Formula, Space group, Theory, N(E) within ~0.2 eV of EF [states/eV per atom], Mean Fermi velocity ⟨vF⟩ [10⁵ m/s], G_Hill [GPa], Polycrystalline Young's modulus (Hill) [GPa], Second-order elastic constant C11 [GPa], Second-order elastic constant C12 [GPa]
CuAuScMg, "F-43m, cubic", GGA-PBEsol, 0.567, 5.924, 38.31, 101.8, 126.4, 84.85